Calculations on spinel Cr2CuS4 (initial space group Fd-3m) with SCAN (remark: doubtful: it includes the strain energy of another functional's geometry) yield an E − E(I41/amd) of -0.020 meV per atom.

Calculations on tetragonal InSe2Tl (I4/mcm) with GW (G₀W₀@PBE) yield a computed min. direct gap of 1.354 eV. Measurements on it find a smallest direct gap of 1.36 eV (TlSe type, single crystal, forbidden direct transition, extrapolated to zero pressure, optical absorption).

Calculations on AgAl4Co3 (P4/mmm) with WC yield a near-Fermi-level density of states (DOS, window half-width ≈ 0.2 eV) of 0.489 states/eV per atom.

Calculations on CoRh (P-3m1) with TASK yield a near-Fermi-level density of states (DOS, window half-width ≈ 0.2 eV) of 0.954 states/eV per atom, a ⟨vF⟩ of 3.830 10⁵ m/s, a spin polarization near EF of -41.56 % and a largest single-site spin moment (m_max) of 2.060 μ_B.

With r²SCAN, we obtain for LiBa2O6I (Fm-3m) (remark: doubtful) an orientationally averaged effective hole mass (harmonic average) of 1.556 m_e.

With PBEsol, we obtain for FePd3Ti4 (P4/mmm) a near-Fermi-level density of states (DOS, window half-width ≈ 0.2 eV) of 0.997 states/eV per atom.

Calculations on Hf2FePtSb2 (I-42d) (+2.4% biaxial strain in the (001) plane) with ωB97X yield a computed min. direct gap of 5.427 eV.

Calculations on Sn2BiNbO6 (R3) (+1.5% uniaxial strain along [11-20]) with LDA (remark: doubtful) yield an electron band mass of 1.14 m_e.

With MACE-MPA-0 (machine-learned potential), we obtain for CoCuNb2 (I4/mmm) a volume per atom of 14.7 Å³/atom.

With PBEsol, we obtain for BiHRbY (R3m) a shear modulus (VRH average) of 5.97 GPa, a Young's modulus (Voigt–Reuss–Hill average) of 15.99 GPa, an elastic constant C11 of 25.48 GPa, an elastic constant C12 of 15.65 GPa and an elastic constant C13 of 10.48 GPa.

Calculations on FeNi2Se4 (C2/m) (parallel spin configuration) with BLYP yield a net magnetic moment μ of 0.12 Bohr magnetons per atom.

Calculations on Al4Se3Te3 (Cm) with PBEsol (remark: doubtful) yield an electron band mass of 0.38 m_e.

Calculations on AuGaNb (P-6m2) with PET-MAD-S 1.6 (machine-learned potential) yield a bulk modulus of 170 GPa.

With r²SCAN+D4, we obtain for chalcopyrite AgAlSe2 ((001) in-plane biaxial strain of -1%) a computed min. direct gap of 1.785 eV. When unstrained AgAlSe2 (chalcopyrite, I-42d) is measured, the band gap is 2.55 eV.

Calculations on MgGa2SiAs4 (Ama2) with r²SCAN yield a ΔEf of -0.38 eV per atom.

With DD-PBE0, we obtain for GeO6TaY (P-31m) a computed band gap of 5.00 eV.

Calculations on Ag2GeHgOSTe2 (P1) ((001) in-plane biaxial strain of +1%) with HSE06 yield a computed min. direct gap of 0.306 eV.

Calculations on Au7Co (Fm-3m) with PET-OMat-S (machine-learned potential) (remark: not the ground state) yield a volume per atom of 17.3 Å³/atom.

Calculations on CuPt (Pmma) with HSE06 yield a volume per atom of 13.6 Å³/atom.

With r²SCAN, we obtain for Ca3NP2Sc (Immm) a D_calc of 2.757 g cm⁻³, an average nearest-neighbor distance of 2.498 Å, a unit cell dimension a of 4.337 Å, a cell length b of 4.511 Å, a c of 14.85 Å and a mean distance d_avg of the 2 nearest atoms from the Sc site of 2.168 Å.

Calculations on Ag2FeO10V3 (Pm) with PBE+U yield a unit cell dimension a of 5.292 Å, a cell length b of 3.596 Å, a c of 11.79 Å and an interaxial angle β in the conventional cell of 92.60 °.

With LDA, we obtain for CuAg3Au3In3 (P3m1) a near-Fermi-level density of states (DOS, window half-width ≈ 0.2 eV) of 0.349 states/eV per atom.

With HISS, we obtain for MgPb2 (Pnma) a volume per atom of 27.7 Å³/atom.

Calculations on AgCuIn (P-6m2) (at 9 gigapascals) with LAK yield a near-Fermi-level density of states (DOS, window half-width ≈ 0.4 eV) of 0.186 states/eV per atom.